Computed values

r2SCAN+rVV10 predicts that the reaction Si-CH3 + HBr → Si-Br + CH4 of one molecule with one Si-CH3 bond in Si₃₀C₁₀O₅₅H₃₀ model of organosilicate glass (SiCOH) with a methyl-to-silicon ratio of 1:3 (product configuration for scission of one 1.83 Å bond selected as typical, originally with 3 O and 1 C on the attacked Si and 3 H and 1 Si on the outgoing C, whose other bonds lay at 110°, 110° and 112° to it) (remark: the glass is a bond-switching model) has a distance of the molecule's bromine atom from the attacked silicon atom of 2.19 Å.